Simulation summary

Formula; System; Functional; Remark; Energy of the segregated solute minus that of the solute on a substitutional site in bulk Al [eV]
Cu at the Σ3 (112)[1-10] symmetric tilt grain boundary in fcc Al; most stable interstitial site, one solute atom per 0.78 nm²; DFT (r2SCAN); this method missed its lab check; -0.19